crystal; symmetry; case; theory; remark; substitutional energy [eV]
trigonal BaCaCu2Si2; P-3m1; aluminum substitutional on silicon, 1 in 8; HSE; doubtful: it includes the strain energy of another functional's geometry; 0.5
rhombohedral Ta8Ge5; R-3m; tin substitutional on germanium (12-fold site), 1 in 10; GGA-PBEsol; -; 1.3
tetragonal VCuAl; P4/nmm; tungsten substitutional on vanadium, 1 in 8; MACE-MPA-0 (machine-learned potential); -; 0.5
trigonal W3VS7Se; P3m1; antimony substitutional on selenium, 1 in 4; HSE06+D3(BJ); doubtful: it includes the strain energy of another functional's geometry; 2.5
orthorhombic Sr2CaZn3Sn4; C222; barium substitutional on strontium, 1 in 6; r²SCAN; -; -0.3
tetragonal MgSe; P42/mnm; bismuth substitutional on selenium, 1 in 16; r²SCAN; -; 3.8
KAu2PSe4; I222; Si substituting for P, 1 in 4; GGA-PBEsol; -; -0.9
tetragonal K2HgSiTe4; I-42m; aluminum substitutional on mercury, 1 in 4; MACE-MPA-0 (machine-learned potential); -; -0.8
monoclinic IrNiSe4; C2/m; tellurium substitutional on selenium (next to 2 Ir and 1 Ni), 1 in 24; r2SCAN+rVV10; doubtful: it includes the strain energy of another functional's geometry; 0.3
ErPt2; Fd-3m; Zr substituting for Er, 1 in 8; r²SCAN; "not the ground state; doubtful"; 1.4
trigonal AuCu2Sn3; P-3m1; germanium substitutional on tin (site 2 of 3), 1 in 18; SG4; doubtful: it includes the strain energy of another functional's geometry; 0.4
orthorhombic Sc2Ni5Cu5; Pmmm; lanthanum substitutional on scandium (next to 10 Cu and 8 Ni), 1 in 4; HSE; doubtful: it includes the strain energy of another functional's geometry; -0.4
tetragonal HfZrSn; P4/nmm; lead substitutional on tin, 1 in 8; HSE; doubtful: it includes the strain energy of another functional's geometry; 0.7
6H-ZnS; P63mc; Te substituting for Zn (site 2 of 3), 1 in 24; r²SCAN; -; 4.4
tetragonal Pd2GeSi; P4mm; platinum substitutional on palladium (10-fold site), 1 in 16; MACE-MPA-0 (machine-learned potential); -; -0.1
hexagonal FePd3; P63/mmc; copper substitutional on iron, 1 in 6; GGA-PBEsol; -; 0.2
monoclinic CdSn5Te6; C2/m; antimony substitutional on tin (site 1 of 3), 1 in 15; r2SCAN+SOC; doubtful: it includes the strain energy of another functional's geometry; 0.7
Cu2GaAlO4; Imm2; Pb substituting for Cu (site 2 of 3), 1 in 8; HSE; doubtful: it includes the strain energy of another functional's geometry; 2.1
monoclinic HgIn2PbCl4; C2/m; cadmium substitutional on indium, 1 in 6; HSE; doubtful: it relaxed to a cell whose proportions differ from the given one's by over 8%; 0.8
triclinic Ta8Nb2C5; P-1; titanium substitutional on tantalum (site 1 of 4), 1 in 16; PET-OMat-S (machine-learned potential); -; -0.1
orthorhombic Hf4AuZn3; Pmm2; titanium substitutional on hafnium (next to 2 Au, 6 Hf and 5 Zn), 1 in 16; MACE-MPA-0 (machine-learned potential); -; 0.2
Zr6NO; R-3; As substituting for N, 1 in 4; HSE; -; 2.8
orthorhombic Cd4SSe3; Pmm2; phosphorus substitutional on sulfur, 1 in 4; SevenNet-l3i5 (machine-learned potential); -; 1.6
tetragonal MnPtCu2; P4/mmm; cobalt substitutional on platinum, 1 in 8; SevenNet-l3i5 (machine-learned potential); -; 0.9